| crystal | space group | method | remark | formation energy [eV atom⁻¹] |
|---|---|---|---|---|
| tetragonal Ga3As2Sb | #119 | PET-OMAD-S (machine-learned potential) | - | -0.23 |
| AlInGa6Sb8 | F-43m | LAK | doubtful: it includes the strain energy of another functional's geometry | -0.26 |
| trigonal Ge2Si3C3Sn2 | #156 | MS2 | doubtful: it includes the strain energy of another functional's geometry | 0.50 |
| monoclinic NaHTeO4 | #14 | DFT (r2SCAN) | - | -1.22 |